Calculated properties

## MoOCl4→SiH4→H2 thermal ALD of MoSi2 on Mo/Si-terminated tetragonal MoSi2 (110), doses: 10 Pa for 2 s then 100 Pa for 10 s then 100 Pa for 10 s, with 5 s purges
a mean-field microkinetic model on r²SCAN+rVV10//rev-vdW-DF2 (worse than guessing on published processes) results
remark: this model missed its lab check; some by-products' volatility is assumed; no growth of MoSi2, with solid SiO2 favoured; that may be false, as this functional puts deposition too far uphill
net GPC (Mo, 400 °C): 0.00 atoms/nm²
net GPC (Si, 400 °C): 0.00 atoms/nm²

## thermal ALD cycle MoCl4 → purge → SiCl4 → purge → H2 → purge for Mo5Si3 on the Si-terminated (110) surface of Mo5Si3, doses: 10 Pa for 2 s then 100 Pa for 10 s then 100 Pa for 10 s, with 5 s purges
a mean-field microkinetic model on rev-vdW-DF2 (worse than guessing on published processes) results
remark: this model missed its lab check; some by-products' volatility is assumed; no growth of Mo5Si3, with solid MoCl2 favoured; that may be false, as this functional puts deposition too far uphill
net GPC (Mo, 100 °C): 0.00 atoms/nm²
net GPC (Si, 100 °C): 0.00 atoms/nm²